Calculated properties

PET-OMAD-S+D3(BJ) (machine-learned potential) gives Cd1 Hg2 Te5 Zn2 (#44) a volume of 30.6 Å³ per atom. PBE+D3(BJ) gives Mo1 S2 Se2 V1 (#156) ((0001) plane strained biaxially by -2.4%) a volume of 17.4 Å³ per atom. GGA-PBE gives Nb3 W3 Zn4 (#38) a volume of 15.8 Å³ per atom. GGA-PBE predicts that Co1 Ni1 O6 Sr2 (#123) has a volume of 11.4 Å³ per atom.